Simulation summary

Within PBEsol, SrP<sub>2</sub>O<sub>6</sub> [C2/m, monoclinic] (remark: doubtful: two programs disagree under PBEsol) is found to have a lowest zone-center optical phonon frequency (negative if imaginary) of -168.9 cm^-1.
In2Se [P-3m1] (-1.5% biaxial strain in the (11-20) plane) was studied in HSE06, where its lowest zone-center optical phonon frequency (negative if imaginary) equals 75.87 cm^-1.
Sn<sub>5</sub>SSe<sub>3</sub>Te [R3m, rhombohedral] was studied in SG4, where its lowest zone-center optical phonon frequency (negative if imaginary) equals 38.26 cm^-1.
Within PBEsol, BeZnTe<sub>2</sub> [Pmn2<sub>1</sub>, orthorhombic] is found to have a lowest zone-center optical phonon frequency (negative if imaginary) of 50.78 cm^-1, an average high-frequency dielectric constant of 8.272, an average κ<sub>L</sub> at room temperature of 17.81 W m-1 K-1, a lattice thermal conductivity (κ<sub>xx</sub> + κ<sub>yy</sub> + κ<sub>zz</sub>)/3 at room temperature with one isotope per element of 18.94 W m-1 K-1 and a polarization-averaged long-wavelength refractive index of 2.876.
ordered In<sub>0.2</sub>Al<sub>0.8</sub>N [Imm2, orthorhombic] (under biaxial strain of -3% in the (001) plane) was studied in r2SCAN, where its lowest zone-center optical phonon frequency (negative if imaginary) equals 113.0 cm^-1, its average κ<sub>L</sub> at room temperature equals 95.55 W m-1 K-1 and its lattice thermal conductivity (κ<sub>xx</sub> + κ<sub>yy</sub> + κ<sub>zz</sub>)/3 at room temperature with one isotope per element equals 95.95 W m-1 K-1.
Within SG4, ZrRhNiCu [Pmmm, orthorhombic] is found to have a lowest zone-center optical phonon frequency (negative if imaginary) of 157.2 cm^-1.
Within r2SCAN, NbAu [Cmme, orthorhombic] is found to have a lowest zone-center optical phonon frequency (negative if imaginary) of 40.93 cm^-1.
Within PET-MAD-S 1.6 (machine-learned potential), Cs2Mg2PBi [P4mm] is found to have a lowest zone-center optical phonon frequency (negative if imaginary) of 51.69 cm^-1, an average κ<sub>L</sub> at room temperature of 1.813 W m-1 K-1, a lattice thermal conductivity perpendicular to the c axis at room temperature of 2.386 W m-1 K-1, a lattice thermal conductivity parallel to c (300 K) of 0.666 W m-1 K-1 and a lattice thermal conductivity (κ<sub>xx</sub> + κ<sub>yy</sub> + κ<sub>zz</sub>)/3 at room temperature with one isotope per element of 1.825 W m-1 K-1.
Within r2SCAN, In4SSe [C2/m] (-1% biaxial strain in the (001) plane) is found to have a lowest zone-center optical phonon frequency (negative if imaginary) of 38.05 cm^-1.
MoGe<sub>2</sub>C<sub>3</sub> [P3m1, trigonal] (in the MoSi<sub>2</sub>C<sub>3</sub> lattice) was studied in PBEsol, where its lowest zone-center optical phonon frequency (negative if imaginary) equals 77.46 cm^-1.
Within PET-OMat-S (machine-learned potential), Cd5S2Se3 [R3m] (+1% biaxial strain in the (0001) plane, other dimensions held) is found to have a lowest zone-center optical phonon frequency (negative if imaginary) of 26.09 cm^-1.
Sr<sub>2</sub>PdPtP<sub>2</sub> [Pc, monoclinic] was studied in r2SCAN, where its lowest zone-center optical phonon frequency (negative if imaginary) equals 77.00 cm^-1.
Ti3AlC [Pm-3m] was studied in PET-MAD-S 1.6 (machine-learned potential), where its lowest zone-center optical phonon frequency (negative if imaginary) equals 243.1 cm^-1.
Within r2SCAN+rVV10, SnGe3Se3Te [Pm] (-0.8% biaxial strain in the (001) plane) is found to have a lowest zone-center optical phonon frequency (negative if imaginary) of 33.10 cm^-1.
Within HSE06, K<sub>2</sub>VCl<sub>3</sub>F [Immm, orthorhombic] (remark: not the ground state) is found to have a lowest zone-center optical phonon frequency (negative if imaginary) of 61.34 cm^-1.
Within HSE06, CoBi<sub>2</sub>O<sub>6</sub> [P-31m, trigonal] is found to have a lowest zone-center optical phonon frequency (negative if imaginary) of 50.68 cm^-1.